According to r2SCAN, Sr2CaMgF8 (I4/mmm) (remark: doubtful: it includes the strain energy of another functional's geometry) has an energy of mixing from SrCaF4 and SrMgF4 in the P4/mmm structure of 4.148 meV/atom.